Calculated properties

At the LDA level, Pb3C2Ge [P3m1] shows an electronic DOS in a window of about ±0.2 eV centered on the Fermi energy of 0.246 states/eV per atom.
According to SevenNet-l3i5 (machine-learned potential), Mg2SnSiO6 [Cm] (remark: without LO-TO splitting) has a top zone-centre optical mode of 920 cm-1.